Computed values

We ran DFT (r2SCAN) on Ba4Ag2N [I4/mmm] and found that its formation energy is -0.3 eV per atom.

We ran DFT (r2SCAN) on ZnAg₂Pd [P4/mmm] and found that its formation energy is -0.2 eV per atom.